compound  system  method  remark  C_Q (e²qQ/h) of ¹¹⁵In [MHz]
non-crystalline InGaZnO4  In atom (bonded to 6 O; 3.92 Å from the defect) at an O vacancy (charge 0; the missing O was bonded to 1 In and 3 Zn; nearest metals Zn at 1.6 Å, In at 1.7 Å, Zn at 1.8 Å, Zn at 2.8 Å and Zn at 3.3 Å)  LAK on r2SCAN geometries  such values missed their lab check, which had only other elements; a learned potential made the glass; includes a lasting rearrangement of the glass; the sign means little, as η is near 1  -110